Crystal & Symmetry & Case & Method & Remark & Result \\
\hline
triclinic C12H10Cl2ZnN2O4 & No. 2 & under uniaxial strain of +1.5% in the [100] direction & PET-MAD-S 1.6+D3(BJ) (machine-learned potential) & - & cell volume per atom 10.4 Å³ per atom \\
hexagonal Ti4AlSnC2 & No. 187 & - & rVV10 & - & E_form -0.69 eV/atom \\
ZrTi6Sn4 & R-3m & +2% biaxial strain in the (0001) plane & r2SCAN & - & calculated energy gap 0.00 eV \\
C5H8N4O4 & Cc & at 4 GPa & r2SCAN+D3(BJ) & - & relative volume variation -12.51 % \\
tetragonal LaNi2Sb2 & No. 139 & - & r2SCAN & - & electronic density of states near the Fermi level (within about 0.2 eV) 0.396 states/eV per atom \\
hexagonal AgCuFe2O4 & No. 187 & - & LDA+U & - & calculated energy gap 0.91 eV \\
Sc4InGaN2 & P-6m2 & - & r2SCAN & without LO-TO splitting & ω_max(Γ) 460 cm⁻¹ \\
orthorhombic Ta5VCo10 & No. 71 & - & HSE06 & - & calculated energy gap 0.00 eV \\